First-principles data

PET-OMat-S (machine-learned potential) predicts that the As2CuY(100) surface (#129) (7.7 Å thin film) has a γ_surf of 1.00 J/m².

MACE-MPA-0 (machine-learned potential) gives the (11-20) surface of Ni2AuAlSb2 (R3m) (4.2 Å film) a γ_surf of 0.75 J/m².